Simulation summary

Crystal & Space group & System & Method & Cleavage energy [J/m²] \\
\hline
Hf1 S9 Se1 Sn4 & Cm, No. 8 & atomically thin sheet, 2-layer & r2SCAN+D3(BJ) & 0.3 \\